DFT results

crystal  symmetry  theory  result
orthorhombic hydrogen chloride  -  derived from diffusion Monte Carlo on cohesion (with LDA's fixed nodes) and from the RPA on formation and cohesion (on r²SCAN's orbitals)  RPA underestimate of E_coh 0.13 eV per atom
LaSi5  C2/m  r²SCAN  heat of formation -0.2 eV per atom
CaAl2Si2-type BaMg2As2  -  diffusion Monte Carlo on cohesion (with LDA's fixed nodes, against r²SCAN)  cohesive energy correction ΔE_coh from diffusion quantum Monte Carlo -0.10 eV per atom
NaScHfO4  Pmc21  the RPA on the volume (on PBEsol's orbitals)  V_RPA 12.09 A^3/atom